CaZn3Fe8O16 (space group C2) was studied in r2SCAN+U, where its cell volume per atom equals 11.0 Å³/atom.